Q: What does DD-PBE0 on HSE06 geometries give for the calcium–tungsten complex (Ca_Hf–W_Hf) in monoclinic hafnium oxide (#14) (charge -2, spin 1, about C1 symmetry, nucleus: Hf with 7 O at 2.06 to 2.25 Å, 3.41 Å from the atom with the most spin) (remark: hardly checked against measurements for such a metal; the isotropic part lacks core polarization)?
A: The isotropic ¹⁷⁷Hf hyperfine coupling a is 7.27 MHz and the axial ¹⁷⁷Hf hyperfine coupling b (A∥ = a + 2b) is -0.22 MHz.

Q: What does PBEsol on HSE06 geometries give for the tantalum–vacancy complex (Ta_Hf–v_O) in ordered Hf0.5Zr0.5O2 (#7) (polar orthorhombic phase, Hf and Zr in alternate (001) planes, charge 0, spin 1/2, on the O site with 2 Hf and 2 Zr at a mean 2.19 Å, about C1 symmetry, nucleus: Hf with 6 O at 2.02 to 2.23 Å, 3.52 Å from the atom with the most spin) (remark: hardly checked against measurements for such a metal; the isotropic part lacks core polarization)?
A: The isotropic ¹⁷⁷Hf hyperfine coupling a is -1.75 MHz and the axial ¹⁷⁷Hf hyperfine coupling b (A∥ = a + 2b) is 1.01 MHz.

Q: What does r2SCAN on HSE06 geometries give for Hf on Al's site next to O on N's site in wurtzite AlN (P63mc) (charge +1, spin 1/2, about C1 symmetry, nucleus: Hf with 3 N at 1.99 to 2.10 Å and 1 O at 2.13 Å, part of the defect and with the most spin) (remark: hardly checked against measurements for such a metal; the orbital term is left out, and may be large; the isotropic part lacks core polarization)?
A: The isotropic ¹⁷⁷Hf hyperfine coupling a is 188 MHz and the axial ¹⁷⁷Hf hyperfine coupling b (A∥ = a + 2b) is 25.9 MHz.

Task: estimate the PBEsol on HSE06 geometries result for hafnium-site tin in zircon-type hafnium silicate (charge +1, spin 1/2, about C1 symmetry, nucleus: Hf with 8 O at 2.05 to 2.28 Å, 2.12 Å from the atom with the most spin) (remark: the isotropic part lacks core polarization).
Answer: isotropic ¹⁷⁷Hf hyperfine coupling a -10.7 MHz and axial ¹⁷⁷Hf hyperfine coupling b (A∥ = a + 2b) -0.35 MHz